Computed values

Formula  Space group  Case  Method  Remark  Result
(100) F3InMn surface  Ama2, no. 40  thickness t = 6.1 Å  HSEsol  not the ground state  calculated band gap 3.74 eV
Y2IrSi  Amm2  (010) surface, 10.3 Å film  r²SCAN  -  density of states within about 0.2 eV of the Fermi energy 0.747 states/eV per atom
MgS2Zn  Pmc21, no. 26  -  GGA-PBEsol  -  ΔEf -1.10 eV per atom
Al3GeNbO14SiSr3  P3, no. 143  -  SevenNet-0 (machine-learned potential)  -  shear modulus (VRH average) 44.68 GPa; Hill Young's modulus EH 115.3 GPa; maximum zone-centre vibrational frequency of the computational cell 962.5 cm-1; Hill-averaged Poisson ratio 0.290; vL (polycrystal) 6.083 km s⁻¹; vt (polycrystal) 3.306 km s⁻¹
copper germanium sulfide (Cu2GeS3)  Imm2, no. 44  Sn_Ge defect, 1 in every 5 substituted  DFT-LDA  doubtful: it includes the strain energy of another functional's geometry  substitutional energy 0.02 eV
BaO4Sc2  I41/amd, no. 141  Br_O defect, 1 in every 16 substituted  r2SCAN+D3(BJ)-ATM  -  total magnetization of the cell 1 Bohr magnetons; highest spin moment of any atom 0.189 Bohr magnetons
CrIr5  Cmmm  -  MACE-MPA-0 (machine-learned potential)  without LO-TO splitting  highest Γ-point phonon frequency 219 cm-1
AuSbSn  F-43m, no. 216  -  mBEEF  -  density of states within about 0.4 eV of the Fermi energy 0.363 states/eV per atom